Computed values

formula  space group  system  method  remark  result  lab value
scheelite hafnium germanate  -  [100]–[001] shear strain: +2.25%  optB88-vdW  doubtful  mh* (harmonic average over directions) 1.447 m0  -
barium tungstate  #63  -  r²SCAN  -  cell parameter a 3.965 Å; b 14.48 Å; unit-cell parameter c 5.944 Å; ρ_calc 7.494 g cm⁻³; average distance from each atom to its closest neighbor 2.018 Å; minimum nearest-neighbour distance for W 1.812 Å  BaWO4 (tetragonal, I41/a): density = 6.4 g/cm³
marcasite-type RuP2  Pnnm  -  revPBE  -  calculated lowest direct bandgap 0.998 eV  -
hafnium titanate  #109  under biaxial strain of +0.75% in the (001) plane  SevenNet-0 (machine-learned potential)  -  energy difference ΔE with respect to the unstrained lattice 1.247 meV/atom; avg. in-plane stress (+ = tension) 2.232 GPa  -